Computed values

Crystal, Symmetry, Case, Method, Remark, Result
La₈P₄S₃, "C2/m, No. 12", "neutral vacancy on the sulfur sublattice (site 1 of 2), 30-atom supercell", r²SCAN, -, mean outward shift of the defect site's first shell of neighbours 0.036 Å; largest shift of a host atom 0.048 Å
CaIrO3-type MgGeO₃, -, "copper replacing germanium, 1 of 6 replaced", r²SCAN, -, lattice constant a 2.821 Å; lattice constant b 9.338 Å; lattice constant c 6.909 Å; mean distance from the doped site to its 6 nearest neighbours 1.947 Å; change in volume per atom 0.025 %
beta-Y₂Si₂O₇, -, "iron replacing silicon, 1 of 6 replaced", r²SCAN, -, net spin moment of the cell 4 μB; largest spin moment on one atom 3.053 μB
Sr3SSe2, P-3m1, "(11-20) surface, 6.5 Å film", HISS, -, electron affinity 2.21 eV
Chevrel-phase Mo₃Te₄, -, "phosphorus replacing tellurium (3-fold site), 1 of 16 replaced", r²SCAN, -, computed gap between filled and empty levels 0.000 eV
BiSbSeTe₂, "R3̄m, No. 166", "ultrathin sheet, 2-layer slab", HSE06+D3(BJ), -, electron affinity 4.56 eV
CdHg₂Zn₂Te₅ (cadmium mercury zinc telluride), "C2, No. 5", -, PET-OMAD-S (machine-learned potential), -, formation energy -0.29 eV/atom
ZrSnS4, P21/m, "sheet, 1 layer", LDA, -, formation energy -1.04 eV/atom
NbSnTe2SSe, Pm, -, HSE03, -, computed band gap 0.00 eV
TiSiO₄, -, "(010) thin film, around 9 Å in thickness, indices relative to the ordered structure's axes", HSE, -, computed band gap 3.98 eV
MgGa₂Al₂ intermetallic, "I4/mmm, No. 139", "(100) surface plane, slab thickness = 4.1 Å", r2SCAN+SOC, doubtful, work function 4.18 eV
InPS₂Se₂, "P1, No. 1", "tin replacing indium, 1 of 6 replaced", GGA-PBEsol, doubtful, substitution energy 0.95 eV
VPd, P4/nmm, "(001) surface, 11.9 Å film", r2SCAN+D3(BJ)+SOC, -, work function 4.82 eV
AgCuO2, P21/c, "(010) surface, 8.2 Å film", GGA-PBEsol, -, surface energy 1.15 J/m2
CuRhF₆ (copper rhodium fluoride), "R3̄, No. 148", "aluminum replacing rhodium, 1 of 4 replaced", HSE, -, computed widest gap near the Fermi level 2.295 eV; computed gap between filled and empty levels 0.316 eV; net spin moment of the cell 8 μB; largest spin moment on one atom 1.133 μB
Cd₄SnSe₂Te₃, "C2, No. 5", -, r²SCAN, -, density 6.880 g/cm³; mean distance to the nearest neighbour 2.939 Å; mean distance from Cd to its 6 nearest neighbours 2.990 Å
ZrCoGe, Pnma, "(010) surface, 3.9 Å film", r2SCAN+rVV10, -, density of states within about 0.2 eV of the Fermi level 0.934 states/eV per atom
Pt6Pd4Si5, C2, -, r²SCAN, -, lattice constant a 5.585 Å; lattice constant b 29.59 Å; lattice constant c 3.948 Å
MgCd2S3, Immm, -, r²SCAN, -, volume 19.5 Å³/atom
Zr₅Al₂Sb (zirconium aluminum antimonide), "Fmmm, No. 69", "bismuth replacing antimony, 1 of 4 replaced", LAK, -, density of states within about 0.4 eV of the Fermi level 1.004 states/eV per atom
Sr₃Al₂Ge₂ (strontium aluminum germanide), -, "(010) thin film, approx. thickness 7 Å, In instead of the outermost Al", HSE, -, work function 3.21 eV
Ti₄SiN₂, "Cmcm, No. 63", "carbon replacing nitrogen, 1 of 12 replaced", r2SCAN+D3(BJ), -, density of states within about 0.4 eV of the Fermi level 0.475 states/eV per atom
Na2CrF4, P21/c, "(010) surface, 18.7 Å film", r2SCAN+rVV10, -, electron affinity 1.01 eV
Y₈FeGa₂ intermetallic, "C2/m, No. 12", "(110) surface plane, slab thickness = 9.5 Å", HSE, doubtful: it includes the strain energy of another functional's geometry, surface energy 1.04 J/m2
ZrNbCo₄ intermetallic, "F4̄3m, No. 216", "neutral antisite zirconium on the cobalt sublattice, 24-atom supercell", r²SCAN, -, mean outward shift of the defect site's first shell of neighbours 0.089 Å; largest shift of a host atom 0.112 Å
Nb₁₂InSb₃ (niobium indium antimonide), "Pmmm, No. 47", "neutral vacancy on the niobium sublattice (site 3 of 5), 32-atom cell, chemical potentials of the pure elements", r²SCAN, -, formation energy 2.18 eV
Ti₂Pt₂Pd intermetallic, "P4/mbm, No. 127", "(100) surface plane, slab thickness = 10.9 Å", rMS-RPBEl, -, work function 4.15 eV
Ca₂LaIr intermetallic, "Pnma, No. 62", "(110) surface plane, slab thickness = 8.9 Å", SCAN+rVV10, -, density of states within about 0.2 eV of the Fermi level 0.753 states/eV per atom
NiAgCu₄ intermetallic, "P3̄m1, No. 164", "(101̄0) surface plane, slab thickness = 9.0 Å", GGA-PBEsol, -, density of states within about 0.2 eV of the Fermi level 0.543 states/eV per atom; largest spin moment on one atom 0.000 μB; spin polarisation near the Fermi level -14.94 %
La2Ni2Ga, Cmmm, "(110) surface, 11.3 Å film", GGA-PBEsol, -, surface energy 1.25 J/m2
Ta₃Mo₂Fe intermetallic, "P4/mmm, No. 123", -, GGA-PBEsol, -, density of states within about 0.2 eV of the Fermi level 0.676 states/eV per atom; spin polarisation near the Fermi level 16.32 %; shear modulus (Hill average) 85.19 GPa; Young's modulus (Hill average) 228.8 GPa; elastic constant C11 392.8 GPa; elastic constant C12 177.0 GPa
BaAg2HfSe4, I222, "(001) surface, 12.8 Å film", HSE, -, computed band gap 2.13 eV